Calculated properties

At the r²SCAN+rVV10 on a learned potential's paths level, Te diffusion via vacancies in Ti<sub>3</sub>Te<sub>4</sub> (titanium telluride) (C2/m) (path: the easiest) shows a migration energy ΔE<sub>m</sub> of 1.09 eV.
According to r²SCAN with HSE06 band edges, an O atom occupying a Se lattice site (OSe) in CuAuSe<sub>4</sub> (copper gold selenide) (P2<sub>1</sub>/m) (4f (0.1, 0.5, 0.31), growth limit minimizing the defect's ΔH<sub>f</sub>) has a defect formation energy E^f for a mid-gap Fermi level of 1.23 eV.
At the r2SCAN meta-GGA level, Hf on Ge's site next to N on O's site in α-quartz GeO2 (P3121) shows an E<sub>bind</sub> ((Hf<sub>Ge</sub>–N<sub>O</sub>)<sup>+1</sup> from Hf<sub>Ge</sub><sup>0</sup> + N<sub>O</sub><sup>+1</sup>, positive if bound) of 0.20 eV, an E<sub>bind</sub> ((Hf<sub>Ge</sub>–N<sub>O</sub>)<sup>0</sup> from Hf<sub>Ge</sub><sup>0</sup> + N<sub>O</sub><sup>0</sup>, positive if bound) of -0.52 eV and an E<sub>bind</sub> ((Hf<sub>Ge</sub>–N<sub>O</sub>)<sup>-1</sup> from Hf<sub>Ge</sub><sup>0</sup> + N<sub>O</sub><sup>-1</sup>, positive if bound) of -0.61 eV.
According to HSE06 hybrid DFT, the (100) surface of BaVO2(SeO3)F (Pbca) (ending in O (out of BaO) over Se, O, 2 O, Ba (out of BaO), F, V, O, O, V, F and BaO, from the bulk band edges) has an E<sub>vac</sub> − E<sub>VBM</sub> of 7.93 eV.
At the r²SCAN with HSE06 band edges level, Cl on O's site in RbBe2P3O10 (C2/c) (site 8f at 0.17 0.07 0.86, in the growth that favours it most) shows a defect formation energy ΔH<sub>D</sub>,q (q = +1, E<sub>F</sub> = E<sub>V</sub>) of -1.80 eV, a defect formation energy ΔH<sub>D</sub>,q (q = 0, E<sub>F</sub> = E<sub>V</sub>) of 3.21 eV and a defect formation energy ΔH<sub>D</sub>,q (q = -1, E<sub>F</sub> = E<sub>V</sub>) of 7.60 eV.
At the r²SCAN+rVV10 level, ThHTeBr (R3m) shows a shortest Th–H distance of 2.38 angstrom, a shortest H–Br distance of 3.03 angstrom and a shortest Th–Te distance of 3.11 angstrom.
According to r2SCAN meta-GGA, Br diffusing interstitially in Si<sub>3</sub>N<sub>4</sub> (β-phase, charge state +1) (remark: this method missed its lab check) has an E<sub>m</sub> along [0 0 1] of 0.29 eV.
According to r²SCAN with HSE06 band edges, an In vacancy (VIn) in Mg<sub>2</sub>InPN<sub>4</sub> (Pmn2<sub>1</sub>) (host decomposition products as atomic reservoirs) has a defect formation energy E^f for a mid-gap Fermi level of 5.24 eV.